## HfSiO4 (I41/amd), La on Hf's site, in its lowest form at each charge
DD-r2SCAN results
remark: not checked against measurements
transition level above valence band (0/-1): 1.17 eV
pressure coefficient of the transition level's height above the valence band (0/-1): -3 meV/GPa
pressure coefficient of the transition level's depth below the conduction band (0/-1): 28 meV/GPa

## gaseous MeCpH⁺, doublet, cation of: 1-methylcyclopentadiene
ωB97X-D3(BJ) results
zero-point energy: 3.285 eV